Compound & System & Theory & Remark & IR intensity per cell with the field normal to the surface [km/mol] \\
\hline
α-cristobalite SiO2(101) with 4.9 single silanols per nm² & band of the Si-O stretch of OH bonded to Si (mixed with the bend of OH bonded to Si; motion of the slab's own bonds; the lower in wavenumber of 2 such; 2 modes per cell) at the reacting site before the step O-SiMe3* + ZrCp(NMe2)3 → O-Zr(C5H5)(NMe2)2* + SiMe3(NMe2) (earlier: SiMe3(NMe2) binds at O-H and loses NMe2 as HNMe2), 1.6 nm² cell & DFT (PBEsol) & not checked against measurements & 160 \\